DFT results

According to r2SCAN+rVV10, a single Zn adatom on bare InP(110) (remark: the adatom is metastable, as it's lower once it enters or rearranges the surface) has a distance to the nearest P atom (at its lowest site) of 2.43 Å, a height above the clean surface's outermost atom (at its lowest site) of 0.72 Å, a Bader charge (at its lowest site) of 0.26 e and a magnitude of its Hirshfeld spin moment (at its lowest site) of 0.00 μB.